intermetallic Sr$_{2}$TiPt$_{4}$Sn$_{3}$ [P$\bar{4}$m2, #115]
functional: r2SCAN meta-GGA
Sn 5p PDOS per atom integrated over occupied states: 3.0
E$_{F}$-referenced center of mass of the occupied Sn 5p partial DOS: -3.26 eV

Cs2Sr2BiSb [P4mm]
functional: r2SCAN with spin–orbit coupling
spin-orbit-induced spin splitting in the valence band: 0.00 meV
magnitude of the conduction-band spin splitting: 0.00 meV
CB spin-splitting coefficient α: 0.07 eV Å